Calculated properties

HSE06 run on oxygen vacancy (V_O) close to the interface between amorphous HfO2 and amorphous InGaZn4O7, 4.0 Å into the amorphous InGaZn4O7 from interface 1, at a site bonded to 1 In + 3 Zn (remark: one site in one model; a metastable level; the glass itself may hold the carrier; not converged with the cell's size; this method missed its lab check; includes rebonding) finished: vertical level above valence band of amorphous InGaZn4O7 (charge +1 to 0) = 2.97 eV, relaxation energy after the vertical transition (charge +1 to 0) = 0.92 eV, vertical level above valence band of amorphous InGaZn4O7 (charge 0 to +1) = 0.82 eV, relaxation energy after the vertical transition (charge 0 to +1) = 1.23 eV, mass-weighted displacement ΔQ between the charge states (+1/0) = 11.3 amu^½ Å